Task: estimate the r²SCAN result for CrRh in Pmma.
Answer: formation energy -0.16 eV per atom

Q: What does r2SCAN shifted to the HSE06 gap give for BaSr$_2$MgSi$_2$O$_8$ in P-3m1?
A: The refractive index at 589 nm (across c) is 1.75 and the refractive index at 589 nm (along c) is 1.79.

Q: What does r²SCAN give for La$_8$MgGa$_2$ in Immm?
A: The formation energy is -0.23 eV per atom.

Task: estimate the r²SCAN result for Ba2RhPt3Sb4 in P-4m2.
Answer: states at Fermi level with spin-orbit coupling 0.57 per eV per atom